DFT results

Formula; Space group; Functional; Volume [Å³ per atom]
Sn2Si3C3; Pm; DFT-PBEsol; 15